Calculated properties

compound & system & theory & remark & result \\
\hline
amorphous In-Zn-O with In:Zn = 2:1 & O atom (neighbours In at 2.05 Å (which has 6 O), In at 2.09 Å (5 O), In at 2.13 Å (6 O), In at 2.45 Å (6 O)), defect-free quenched configuration #3, spectral broadening 1 eV, measured ZnO peak used as the energy calibration standard & r2SCAN with half a core hole & not checked against measurements; a learned potential made the glass & peak cross-section of the O K-edge absorption (1st of 4 peaks) 1.04 Mb; peak cross-section of the O K-edge absorption (2nd of 4 peaks) 0.81 Mb; peak cross-section of the O K-edge absorption (3rd of 4 peaks) 1.05 Mb; peak cross-section of the O K-edge absorption (4th of 4 peaks) 0.43 Mb \\
amorphous Ga-Zn-O with Ga:Zn = 1:5 & O atom (neighbours Zn at 1.91 Å (which has 4 O), Zn at 1.99 Å (4 O), Zn at 2.02 Å (5 O), Zn at 2.03 Å (4 O); 3.3 Å from the defect) at an O vacancy (charge 0; the missing O was bonded to 2 Ga and 1 Zn; nearest metals Ga at 1.3 Å, Ga at 1.5 Å, Zn at 2.6 Å, Zn at 3.1 Å and Zn at 3.1 Å), spectrum broadened by 1 eV, photon energies calibrated using the experimental ZnO peak & r2SCAN with half a core hole & not checked against measurements; a learned potential made the glass & peak cross-section of the O K-edge absorption (1st of 2 peaks) 1.33 Mb; peak cross-section of the O K-edge absorption (2nd of 2 peaks) 0.53 Mb \\
amorphous InGaZnO4 of low density (5.53 g/cm³) & O atom (of a hydroxyl; neighbours Zn at 2.05 Å (which has 4 O), In at 2.12 Å (5 O); H at 0.967 Å; 0.97 Å from the defect) at interstitial H (charge +1; as a hydroxyl; nearest metals In at 2.5 Å, Zn at 2.6 Å, Zn at 2.8 Å, Ga at 2.9 Å and Zn at 3.2 Å), 1 eV broadening, energy scale calibrated to ZnO's measured peak & LAK with a full core hole on r2SCAN geometries & not checked against measurements; a learned potential made the glass & peak cross-section of the O K-edge absorption (1st of 4 peaks) 1.36 Mb; peak cross-section of the O K-edge absorption (2nd of 4 peaks) 0.70 Mb; peak cross-section of the O K-edge absorption (3rd of 4 peaks) 0.65 Mb; peak cross-section of the O K-edge absorption (4th of 4 peaks) 0.40 Mb \\
amorphous Ga-Zn-O with Ga:Zn = 5:1 & O atom (neighbours Ga at 1.90 Å (which has 4 O), Ga at 1.95 Å (5 O), Ga at 2.01 Å (5 O), Zn at 2.03 Å (5 O)), defect-free quenched configuration #1, spectral broadening 1 eV, measured ZnO peak used as the energy calibration standard & r2SCAN with half a core hole & not checked against measurements; a learned potential made the glass & peak cross-section of the O K-edge absorption (1st of 3 peaks) 1.25 Mb; peak cross-section of the O K-edge absorption (2nd of 3 peaks) 1.19 Mb; peak cross-section of the O K-edge absorption (3rd of 3 peaks) 0.87 Mb \\